First-principles data

LAK on r2SCAN geometries predicts that an In atom (bonded to 6 O at 2.08 to 2.60 Å) in In-Ga-Zn oxide (amorphous, 2:1:1 metal atomic ratio) (defect-free quenched configuration #2) (remark: such values missed their lab check, which had only other elements; a learned potential made the glass) has a ¹¹⁵In quadrupolar coupling constant C_Q of 103 MHz.
HSE06 on r2SCAN geometries gives an In atom (bonded to 5 O; to 6 O without the defect; 2.77 Å from the defect) at an O vacancy holding two H (charge +2; as one H on metal and a hydroxyl; the missing O was bonded to 3 In and 1 Zn; nearest metals In at 2.0 Å, Zn at 2.1 Å, In at 2.3 Å, In at 2.7 Å and Ga at 3.1 Å) in In-Ga-Zn oxide (amorphous, 4:2:3 metal atomic ratio) (remark: such values missed their lab check, which had only other elements; a learned potential made the glass) a ¹¹⁵In quadrupolar coupling constant C_Q of 228 MHz.
LAK on r2SCAN geometries predicts that an In atom (bonded to 5 O at 2.04 to 2.20 Å) (the higher in coupling of 2 such) in In-Ga-Zn oxide (amorphous, 1:1:2 metal atomic ratio) (defect-free quenched configuration #5) (remark: such values missed their lab check, which had only other elements; a learned potential made the glass) has a ¹¹⁵In quadrupolar coupling constant C_Q of 225 MHz.
HSE06 on r2SCAN geometries predicts that an In atom (bonded to 6 O at 2.06 to 2.27 Å) in amorphous In-Ga-Zn oxide (In:Ga:Zn = 1:1:4) (defect-free, quenched sample 3) (remark: such values missed their lab check, which had only other elements; a learned potential made the glass) has a ¹¹⁵In quadrupolar coupling constant C_Q of 218 MHz.